Calculated properties

We ran revTPSS on palmierite-type K2PbMo2O8 (remark: doubtful: it includes the strain energy of another functional's geometry) and found that its E_f is -1.89 eV per atom.

When D03 Mn3Ge is calculated with SevenNet-l3i5 (machine-learned potential), the E_f is -0.12 eV per atom.